## h-boron nitride, C_N-Mg_B complex, at the measured lattice, charge +1, spin 1/2, about Cs symmetry, nucleus: B with 2 N at 1.42 to 1.45 Å and 1 C at 1.49 Å, 2.93 Å from the atom with the most spin, mean of 2 alike
DD-PBE0 on HSE06 geometries results
isotropic ¹¹B hyperfine coupling constant: 10.9 MHz
¹¹B anisotropic hyperfine constant b (A∥ = a + 2b): -1.81 MHz
boron-11 quadrupole coupling constant (QCC): 3.83 MHz
∫(ρ↑ − ρ↓) dV over the atom's Voronoi cell: -0.004 electrons